MnGa2S2Se2 (P1)
functional: SevenNet-l3i5 (machine-learned potential)
bulk modulus K: 38 GPa

indium monobismuthide (F-43m)
functional: PBEsol
bulk modulus K: 36 GPa

SnSi5C6 (P3m1)
functional: GFN1-xTB (tight binding)
bulk modulus K: 201 GPa

TaV3Mo4 (Pmmm)
functional: PBEsol
bulk modulus K: 243 GPa

SrTiIrGa intermetallic (F-43m)
functional: SevenNet-l3i5 (machine-learned potential)
bulk modulus K: 120 GPa

HfZrCSe (P-6m2)
functional: PET-OMAD-S (machine-learned potential)
bulk modulus K: 156 GPa

Ga2AlAsTe3 (Cm)
functional: PBEsol
bulk modulus K: 41 GPa

ordered W0.8Mo0.2C (P-6m2)
functional: PET-OMat-S (machine-learned potential)
bulk modulus K: 370 GPa

Ta3W2Mo intermetallic (Cmm2)
functional: MACE-MPA-0 (machine-learned potential)
bulk modulus K: 279 GPa

sodium indium gallium oxide (Na3In2GaO6) (C2/m)
functional: SevenNet-l3i5 (machine-learned potential)
bulk modulus K: 95 GPa

Cs2PbCl4Br2 (I4/mmm)
functional: PET-MAD-S 1.6 (machine-learned potential)
bulk modulus K: 12 GPa

ordered Si0.5Ge0.5 (I212121)
functional: r2SCAN
bulk modulus K: 84 GPa

LiLaAg2 intermetallic (R-3m)
functional: HSE06
bulk modulus K: 46 GPa

In3B2NP4 (R3m)
functional: PET-MAD-S 1.6 (machine-learned potential)
bulk modulus K: 95 GPa

magnesium gold antimonide (MgAuSb) (F-43m)
functional: PBEsol
bulk modulus K: 80 GPa

CsHSe (Ama2)
functional: r2SCAN
bulk modulus K: 10 GPa